DFT results

Within r2SCAN on HSE06 geometries, As on Ga's site next to interstitial H in zinc-blende GaAs (F-43m) (charge 0, spin 1/2, about C3v symmetry, nucleus: As with 3 Ga at 2.43 Å, 4.06 Å from the atom with the most spin) (remark: this charge is never the stable one; rough, as it's sensitive to the k-mesh) is found to have a quadrupole coupling constant e²qQ/h of ⁷⁵As of -30.9 MHz.

Within hybrid DFT (HSE06), the As–vacancy complex (As_Ge–Vac_Ge) in α-germanium (at the measured lattice, charge -2, spin 1/2, about Cs symmetry, nucleus: As with 3 Ge at 2.47 to 2.48 Å, part of the defect, 3.52 Å from the atom with the most spin) (remark: probably depends on the cell's size; sensitive to the k-mesh) is found to have a quadrupole coupling constant e²qQ/h of ⁷⁵As of -87.1 MHz, a quadrupolar asymmetry parameter ηQ of 0.17, a spin density integrated over the atom's Voronoi cell of 0.006 electrons and a d contribution to the site's PAW-sphere spin magnetisation of 0.001 electrons.

The As–H complex (As_N–Hᵢ) in wurtzite gallium mononitride (charge 0, spin 1/2, about Cs symmetry, nucleus: As with 4 Ga at 2.27 to 2.30 Å, part of the defect, 3.21 Å from the atom with the most spin) was studied in hybrid DFT (HSE06) (remark: this charge is never the stable one; the sign means little, as η is near 1), where its quadrupole coupling constant e²qQ/h of ⁷⁵As equals 14.6 MHz and its quadrupolar asymmetry parameter ηQ equals 0.94.